Computed values

Formula & Symmetry & Case & Functional & Result \\
\hline
cervantite (antimony dioxide) & - & at 300 K & DFT (r2SCAN) & lattice contribution to the thermal conductivity along a within one grain of size 100 nm 4.8 W m-1 K-1; single-grain lattice thermal conductivity κ$_{l}$ (b axis, 100 nm grain) 3.1 W m-1 K-1; intragrain lattice thermal conductivity along c for a grain size of 100 nm 3.4 W m-1 K-1 \\
hafnium cobalt arsenide HfCoAs & No. 62 & holes & HSE06 + SOC & absolute Seebeck coefficient S(T = 300 K) at doping level N = 1e+18 cm⁻³ -39 μV/K; absolute Seebeck coefficient S(T = 300 K) at doping level N = 1e+19 cm⁻³ -36 μV/K; absolute Seebeck coefficient S(T = 300 K) at doping level N = 1e+20 cm⁻³ -3 μV/K; absolute Seebeck coefficient S(T = 300 K) at doping level N = 1e+21 cm⁻³ 64 μV/K \\